With transition-state theory on r2SCAN+rVV10, we obtain for the reaction C5H9O2* + H2 → tBuCOOH + H* at a full inhibitor layer of pivalic acid (bound by tBuCOOH + OH* → C5H9O2* + H2O; 2.8 per nm²) on a-SiO₂ (4.1 OH/nm²) (1.45 nm² cell, gas at 10 Pa) (remark: this method missed its lab check on layers' densities and losses; one patch of a glass that a learned potential made; the loss may only thin the layer; the slab has a lower form) a log10 of the net turnover frequency in s⁻¹ at 150 °C, neglecting competing reactions of -19.8, a log10 of the net turnover frequency in s⁻¹ at 250 °C, neglecting competing reactions of -15.6, a log10 of the net turnover frequency in s⁻¹ at 350 °C, neglecting competing reactions of -12.7 and a log10 of the net turnover frequency in s⁻¹ at 450 °C, neglecting competing reactions of -10.7.